First-principles data

the Si vacancy on Ru/Si-terminated Pnma Ru2Si(100) (most stable termination, unreconstructed) was studied in PBEsol (remark: the same calculation in r2SCAN missed its lab check on pure metals' adatoms; its lowest form is Ru vacancy plus Ru on Si's site; a lower path may exist; a lower form of the defect may exist; may depend on the cell's size; may not be converged with the cell's size; this ideal face wouldn't be stable in equilibrium), where its activation energy for migration along [010] equals 1.89 eV, its Arrhenius activation energy for diffusion (formation + migration) in direction [010], stoichiometric material at 300 °C equals 3.23 eV and its E<sub>m</sub> along [010] (from the lowest metastable state on the path) equals 1.61 eV.
Mo migration by the interstitial mechanism in V2N (P-31m) was studied in optB86b-vdW on r2SCAN geometries (remark: not checked against measurements), where its barrier to migration parallel to the (001) plane equals 1.13 eV, its E<sub>m</sub> (3D) equals 1.39 eV and its formation energy of the highest transition state for Mo migration, referenced to bulk Mo equals 7.25 eV.
Within r2SCAN, vacancy-mediated migration of Os in AlTi<sub>2</sub>N (P6<sub>3</sub>/mmc, hexagonal) (substituting for Al, as a complex with a vacant Al site) (remark: not checked against measurements; activation energies built on it missed their lab check) is found to have a barrier to migration parallel to the (001) plane of 1.15 eV and a maximum saddle-point energy of the dopant-moving jumps, with the lowest dopant–vacancy pair as zero of 1.15 eV.
Within RPBE on r2SCAN geometries, migration of the Sn interstitial in NbN (P-6m2, hexagonal) (remark: not checked against measurements) is found to have a barrier to migration parallel to the (001) plane of 2.96 eV, an E<sub>m</sub> (3D), upper bound of 3.29 eV, a formation energy of the highest transition state for Sn migration, referenced to bulk Sn of 16.25 eV, a true interstitial energy above the ground-state configuration on a host lattice site of 0.52 eV and an activation energy for migration as a true interstitial, with no stop on a host atom's site of 2.85 eV.
in-plane migration of the substitutional P plus Al-site vacancy pair along the Σ3 (111)[1-10] symmetric tilt boundary of RhAl with the CsCl structure was studied in r2SCAN (remark: not checked against measurements), where its migration energy barrier in the [1-10] direction equals 1.64 eV, its migration energy barrier in the [11-2] direction equals 1.64 eV, its lowest-direction migration energy relative to bulk equals -0.80 eV and its migration barrier in the easiest direction minus the bulk's, plus the segregation energy equals -2.58 eV.
Within RPBE, W on Si's site paired with one Si vacancy in WSi2 (I4/mmm) (remark: the same calculation in r2SCAN missed its lab check on diffusion in compounds; uses lower magnetic states in which it wasn't relaxed) is found to have an in-plane migration energy E<sub>m</sub> (⊥ c) of 1.12 eV.
Within PBEsol on r2SCAN geometries, migration of the Ga interstitial in Ta<sub>2</sub>C (P-3m1, trigonal) (remark: not checked against measurements) is found to have a barrier to migration parallel to the (001) plane of 3.66 eV, an E<sub>m</sub> (3D), upper bound of 4.14 eV and a formation energy of the highest transition state for Ga migration, referenced to bulk Ga of 8.15 eV.
Within optB86b-vdW on r2SCAN geometries, migration of the Ag interstitial in HfB<sub>2</sub> (P6/mmm, hexagonal) (remark: not checked against measurements; a lower path may be missing) is found to have a barrier to migration parallel to the (001) plane of 3.90 eV, an E<sub>m</sub> (3D), upper bound of 4.14 eV and an activation energy for migration as a true interstitial, with no stop on a host atom's site of 0.18 eV.
Os migration by the vacancy mechanism in WC (P-6m2) (on C's site, paired with a vacancy of C) was studied in optB86b-vdW on r2SCAN geometries (remark: not checked against measurements; an upper bound; activation energies built on it missed their lab check), where its barrier to migration parallel to the (001) plane equals 3.81 eV, its E<sub>m</sub> (3D), upper bound equals 4.99 eV and its maximum saddle-point energy of the dopant-moving jumps, with the lowest dopant–vacancy pair as zero equals 3.49 eV.
Within r2SCAN, vacancy-mediated migration of Rh in MoP (P-6m2, hexagonal) (substituting for P, as a complex with a vacant P site) (remark: not checked against measurements; an upper bound; activation energies built on it missed their lab check) is found to have a barrier to migration parallel to the (001) plane of 1.95 eV, an E<sub>m</sub> (3D), upper bound of 3.28 eV and a maximum saddle-point energy of the dopant-moving jumps, with the lowest dopant–vacancy pair as zero of 1.18 eV.
Migration of the W interstitial in RhSi (Pnma, orthorhombic) (short axis b, intermediate axis a, long axis c) was studied in PBEsol on r2SCAN geometries (remark: not checked against measurements), where its diffusion barrier along [010] equals 1.00 eV, its barrier to migration parallel to the (100) plane equals 1.44 eV, its E<sub>m</sub> (3D) equals 1.55 eV, its formation energy of the highest transition state for W migration, referenced to bulk W equals 5.73 eV, its true interstitial energy above the ground-state configuration on a host lattice site equals 0.69 eV and its activation energy for migration as a true interstitial, with no stop on a host atom's site equals 0.32 eV.
Migration of the vanadium interstitial in cubic GaAs (path: the lowest for long-range travel, charge +2) was studied in PBEsol, where its migration barrier equals 1.25 eV.
The vanadium–vacancy pair moving on the Ta sublattice in bcc Ta (path: the lowest for long-range travel) was studied in r2SCAN, where its migration barrier equals 1.02 eV.
Vacancy-mediated migration of Sb in TiRu (Pm-3m, cubic) (substituting for Ru, as a complex with a vacant Ru site) was studied in PBEsol on r2SCAN geometries (remark: not checked against measurements; a structure wasn't relaxed in its final electronic state; an upper bound; activation energies built on it missed their lab check), where its E<sub>m</sub> (3D) equals 4.22 eV and its maximum saddle-point energy of the dopant-moving jumps, with the lowest dopant–vacancy pair as zero equals 1.49 eV.
Within r2SCAN, diffusion of the pair of substitutional Ni and a vacancy on Al sites in bulk θ-CuAl2 (remark: not checked against measurements) is found to have a migration energy of 0.87 eV.
Within optB86b-vdW on r2SCAN geometries, vacancy-mediated migration of Be in HfN (Fm-3m, cubic) (substituting for Hf, as a complex with a vacant Hf site) (remark: not checked against measurements; activation energies built on it missed their lab check) is found to have an E<sub>m</sub> (3D) of 3.49 eV and a maximum saddle-point energy of the dopant-moving jumps, with the lowest dopant–vacancy pair as zero of 0.71 eV.